{"compound": "trigonal lanthanum scandate (LaScO3)", "space_group": "P3m1, no. 156", "method": "LDA", "ΔHf [eV atom⁻¹]": -3.7}
{"compound": "rhombohedral Ti5C2N3", "space_group": "R-3m, no. 166", "method": "MACE-MPA-0 (machine-learned potential)", "ΔHf [eV atom⁻¹]": -1.4}
{"compound": "Ge2SbGaTe5", "space_group": "P3m1", "system": "P3m1 order with 10% unlike pairs", "method": "PBE", "remark": "doubtful: it includes the strain energy of another functional's geometry", "ΔHf [eV atom⁻¹]": -0.1}
{"compound": "rhombohedral SnAl2SrO6", "space_group": "R32, no. 155", "method": "PBE", "remark": "doubtful: it includes the strain energy of another functional's geometry", "ΔHf [eV atom⁻¹]": -2.4}
{"compound": "LiAuGa2", "space_group": "Fm-3m", "method": "SevenNet-0 (machine-learned potential)", "ΔHf [eV atom⁻¹]": -0.3}
{"compound": "trigonal PtCrTe4", "space_group": "P-3m1, no. 164", "method": "PET-OMat-S (machine-learned potential)", "ΔHf [eV atom⁻¹]": -0.3}
{"compound": "BaSrNb2O6", "space_group": "Fm-3m", "method": "r2SCAN", "ΔHf [eV atom⁻¹]": -3.1}
{"compound": "monoclinic Ge2BiSb3Te8", "space_group": "Cm, no. 8", "method": "PBEsol", "ΔHf [eV atom⁻¹]": 0.0}
{"compound": "monoclinic Ge3Si5", "space_group": "C2/c, no. 15", "method": "PW91", "remark": "doubtful: it includes the strain energy of another functional's geometry", "ΔHf [eV atom⁻¹]": 0.0}
{"compound": "orthorhombic ZnCdMgO3", "space_group": "Imm2, no. 44", "method": "PBEsol", "ΔHf [eV atom⁻¹]": -1.7}
{"compound": "trigonal GaAgOS", "space_group": "P3m1, no. 156", "method": "SevenNet-l3i5 (machine-learned potential)", "ΔHf [eV atom⁻¹]": -0.5}
{"compound": "triclinic KBH8O7", "space_group": "P-1, no. 2", "method": "PBE+D3(BJ)", "ΔHf [eV atom⁻¹]": -1.3}
{"compound": "ZnFeO2", "space_group": "P4/mmm", "method": "PBEsol", "ΔHf [eV atom⁻¹]": -1.0}
{"compound": "orthorhombic TaNbSi2", "space_group": "Pmmm, no. 47", "method": "LAK", "ΔHf [eV atom⁻¹]": -0.2}
{"compound": "tetragonal VLuS4", "space_group": "I41/amd, no. 141", "method": "PBEsol", "ΔHf [eV atom⁻¹]": -1.2}
{"compound": "trigonal PbGe5C6", "space_group": "P3m1, no. 156", "method": "PBEsol", "ΔHf [eV atom⁻¹]": 0.6}